First-principles data

InAl3AsBi3 (Cm), (001)-plane biaxial strain: +2.4% by DFT-r2SCAN -> cell parameter a 15.05 Å, unit cell dimension b 4.546 Å, cell parameter along the c axis 7.586 Å, density 5.859 g/cm^3, average nearest-neighbor distance 2.667 Å, shortest Al–neighbor distance in the first coordination shell 2.516 Å
MoCrSi2 (P21), -2.4% biaxial strain in the (001) plane by DFT-PBEsol -> cell parameter a 4.589 Å, unit cell dimension b 4.608 Å, cell parameter along the c axis 4.795 Å, density 6.686 g/cm^3, average nearest-neighbor distance 2.345 Å, shortest Si–neighbor distance in the first coordination shell 2.296 Å
PbTi2SnO6 (Fm-3m) by DFT-PBEsol -> cell parameter a 7.823 Å, density 7.181 g/cm^3, average nearest-neighbor distance 2.118 Å
In5P2As2Sb (Imm2), -1.5% biaxial strain in the (001) plane by DFT-PBE -> cell parameter a 4.307 Å, unit cell dimension b 21.59 Å, cell parameter along the c axis 6.260 Å, density 5.178 g/cm^3, average nearest-neighbor distance 2.626 Å, shortest P–neighbor distance in the first coordination shell 2.576 Å
Co4Ti4Sn7 (I4/mmm) by DFT-PBE -> cell parameter a 13.89 Å, cell parameter along the c axis 5.449 Å
HfZr2CN2 (P3m1) by DFT-PBEsol -> cell parameter a 3.238 Å, cell parameter along the c axis 7.911 Å, density 9.271 g/cm^3, average nearest-neighbor distance 2.274 Å, shortest C–neighbor distance in the first coordination shell 2.262 Å, maximum distance from C to its first-shell neighbors 2.303 Å
ordered GeS0.5Se0.5 (Pmn21) by rev-vdW-DF2 -> cell parameter a 3.789 Å, unit cell dimension b 10.82 Å, cell parameter along the c axis 4.354 Å, density 4.771 g/cm^3, average nearest-neighbor distance 2.513 Å, shortest S–neighbor distance in the first coordination shell 2.444 Å
scandium niobium silicide (ScNbSi2) (Pmn21), (010)-plane biaxial strain: -1.2% by DFT-PBEsol -> cell parameter a 3.615 Å, unit cell dimension b 6.948 Å, cell parameter along the c axis 5.067 Å, density 5.064 g/cm^3, average nearest-neighbor distance 2.505 Å, shortest Si–neighbor distance in the first coordination shell 2.389 Å
lanthanum scandium aluminum oxide (La2ScAlO6) (P4/mmm), at a pressure of 1.5 GPa by DFT-PBEsol -> cell parameter a 3.918 Å, cell parameter along the c axis 7.705 Å, density 6.258 g/cm^3, average nearest-neighbor distance 2.063 Å, shortest Al–neighbor distance in the first coordination shell 1.809 Å, maximum distance from Al to its first-shell neighbors 1.959 Å
intermetallic Au4InSn (C2) by DFT-PBEsol -> cell parameter a 8.708 Å, unit cell dimension b 4.918 Å, cell parameter along the c axis 6.423 Å, density 14.60 g/cm^3, average nearest-neighbor distance 2.840 Å, β (conventional cell) 122.3 °
ordered Sn0.125Si0.875C (P3m1) by DFT-r2SCAN -> cell parameter a 3.137 Å, cell parameter along the c axis 20.64 Å, density 3.882 g/cm^3, average nearest-neighbor distance 1.895 Å, shortest C–neighbor distance in the first coordination shell 1.845 Å, maximum distance from C to its first-shell neighbors 2.041 Å
Mo3CrCN3 (Pm) by DFT-PBEsol -> cell parameter a 5.507 Å, unit cell dimension b 2.821 Å, cell parameter along the c axis 5.580 Å, density 8.642 g/cm^3, average nearest-neighbor distance 2.102 Å, β (conventional cell) 119.2 °
cesium silver bismuth chloride double perovskite, (111)-plane biaxial strain: -1.2% by DFT-r2SCAN -> cell parameter a 10.77 Å, density 4.232 g/cm^3, average nearest-neighbor distance 2.903 Å, shortest Cl–neighbor distance in the first coordination shell 2.682 Å, maximum distance from Cl to its first-shell neighbors 2.702 Å, relative change in the (111) interplanar spacing 1.373 % [lab value: unstrained Cs2AgBiCl6 (double perovskite, Fm-3m): a = 10.777 Å]
barium strontium hafnium oxide (BaSrHf2O6) (I-42m) by DFT-PBE -> cell parameter a 5.854 Å, cell parameter along the c axis 8.377 Å, density 7.842 g/cm^3, average nearest-neighbor distance 2.222 Å
ZnN2O6 (Pa-3) by DFT-PBEsol -> cell parameter a 7.484 Å, density 3.001 g/cm^3, average nearest-neighbor distance 1.350 Å, shortest N–neighbor distance in the first coordination shell 1.255 Å, maximum distance from N to its first-shell neighbors 1.255 Å
ScTeCl, two-dimensional (2D) nanosheet, uniaxial strain of +2% parallel to the shortest primitive vector by DFT-r2SCAN -> cell parameter a 4.569 Å, average nearest-neighbor distance 2.455 Å, out-of-plane distance between the outermost atoms 5.963 Å, shortest Sc–neighbor distance in the first coordination shell 2.264 Å, maximum distance from Sc to its first-shell neighbors 2.264 Å, lateral strain ε_lat (in-plane) -1.516 %